We ran AM05 on NbTiSi4 (Amm2) and found that its density of states N(E) averaged over approximately E$_F$ ± 0.2 eV is 0.418 states/eV per atom.
We ran LAK on RuCoPtSi$_6$ (Imm2) and found that its density of states N(E) averaged over approximately E$_F$ ± 0.2 eV is 0.359 states/eV per atom.
We ran PBE on Pd$_5$PbGa (R3m) and found that its density of states N(E) averaged over approximately E$_F$ ± 0.2 eV is 0.500 states/eV per atom.
We ran WC on HfZrTiN3 (P3m1) (+3% biaxial strain in the (0001) plane) and found that its density of states N(E) averaged over approximately E$_F$ ± 0.2 eV is 0.345 states/eV per atom.